DFT results

- hydroxylated m-HfO2(-111) (2.3 terminal OH and 2.3 μ-OH per nm²), band of the C-H stretch of CH bonded to two C and Hf (10 modes per cell) at the reacting site after the step O-H* + HfCp2Cl2 → O-Hf(C5H5)2Cl* + HCl, A_cell = 1.3 nm²: rev-vdW-DF2 (remark: not checked against measurements; the product may have lower forms) infrared intensity I⊥ (per cell, field perpendicular to the surface plane) 19 km/mol
- alpha-cristobalite SiO2 (101) surface carrying 4.9 × 10¹⁴ single silanols/cm², band of the bend of OH bonded to Si (mixed with the Si-O stretch of OH bonded to Si; motion of the slab's own bonds; the lower in wavenumber of 2 such; one mode per cell) at the reacting site before the step O-SiMe3* + AlMe3 → O-AlMe2* + SiMe4 (earlier: SiMe3(NMe2) binds at O-H and loses NMe2 as HNMe2), A_cell = 1.6 nm²: rev-vdW-DF2 (remark: not checked against measurements) infrared intensity I⊥ (per cell, field perpendicular to the surface plane) 0.5 km/mol
- a-Al2O3 with 7.2 surface OH sites per nm², band of the O-H stretch of OH bonded to Al (the higher in wavenumber of 2 such; one mode per cell) at the reacting site before the step O-H* + HfCl4 → O-HfCl3* + HCl, A_cell = 1.1 nm²: rev-vdW-DF2 (remark: not checked against measurements; one small patch, and a learned potential made the glass; other bonds also changed, which the equation doesn't show) infrared intensity I⊥ (per cell, field perpendicular to the surface plane) 5.3 km/mol
- pristine Ir(111), band of the antisymmetric C-H stretch of CH3 bonded to Si (6 modes per cell) at the reacting site after the step SiHMe3 → SiMe3* + H*, A_cell = 1.0 nm²: rev-vdW-DF2 (remark: not checked against measurements; the product may have lower forms) infrared intensity I⊥ (per cell, field perpendicular to the surface plane) 25 km/mol
- amorphous InGaZnO4 with 6.9 OH per nm², band of the N-H stretch of hydrogen-bonded NH bonded to C and Si (one mode per cell) at the reacting site before the step O-SiH2(NHtBu)* + H2O → O-SiH2(OH)* + tBuNH2 (earlier: SiH2(NHtBu)2 binds at O-H and loses NHtBu as tBuNH2), 1.2 nm² cell: PBEsol (remark: not checked against measurements; one small patch, and a learned potential made the glass) infrared intensity I⊥ (per cell, field perpendicular to the surface plane) 37 km/mol
- β-Si3N4(0001) with 6.0 F and 6.0 NH per nm², band of the antisymmetric Si-N stretch of NH bonded to two Si (mixed with the bend of NH bonded to two Si; Si-F stretch of F bonded to Si; 9 modes per cell), A_cell = 1.5 nm²: rev-vdW-DF2 (remark: not checked against measurements) infrared intensity I⊥ (per cell, field perpendicular to the surface plane) 15 km/mol
- Si(100)-(2×1), with one H on each dimer atom, band of the symmetric N-C stretch of CH2 bonded to C and N (mixed with the C-C stretch of CH3 bonded to C; rock of CH3 bonded to C; the higher in wavenumber of 2 such; one mode per cell) at the reacting site after the step Si-H* + Hf(NEt2)4 → Si-Hf(NEt2)3* + HNEt2, 1.2 nm² cell: r²SCAN+rVV10 (remark: not checked against measurements; the product may have lower forms) infrared intensity I⊥ (per cell, field perpendicular to the surface plane) 0.3 km/mol
- bare Ru(0001), band of the in-plane vibration of H bonded to three Ru (the higher in wavenumber of 2 such; 6 modes per cell) at the reacting site after the step SiH2* → SiH* + H* (earlier: SiH4 dissociates at its bond to H, then the fragment gives H to the face), 1.0 nm² cell: PBEsol (remark: not checked against measurements; one H had left the Si atom beforehand, which the equation doesn't show; the product may have lower forms) infrared intensity I⊥ (per cell, field perpendicular to the surface plane) 1.0 km/mol
- pristine W(110), band of the bend of CH bonded to two C and W (the lower in wavenumber of 2 such; 2 modes per cell) at the reacting site after the step RuCp2 → Ru(C5H5)* + C5H5*, A_cell = 1.1 nm²: r²SCAN+rVV10 (remark: not checked against measurements; the product may have lower forms) infrared intensity I⊥ (per cell, field perpendicular to the surface plane) 0.1 km/mol
- pristine Rh(111), band of the C-H stretch of CH bonded to two C and Rh (the higher in wavenumber of 2 such; 4 modes per cell) at the reacting site before the step C5H5* + H* → CpH (earlier: CpH dissociates at a bond to H), A_cell = 1.0 nm²: PBEsol (remark: not checked against measurements) infrared intensity I⊥ (per cell, field perpendicular to the surface plane) 0.2 km/mol
- adsorbate-free AlN(10-10), band of the antisymmetric Al-N stretch of N bonded to three Al and Si (mixed with the skeletal bend at Al bonded to four N; the higher in wavenumber of 2 such; 2 modes per cell) at the reacting site after the step SiMe3(NMe2) → SiMe3* + NMe2*, A_cell = 0.9 nm²: rev-vdW-DF2 (remark: not checked against measurements; the product may have lower forms) infrared intensity I⊥ (per cell, field perpendicular to the surface plane) 0.1 km/mol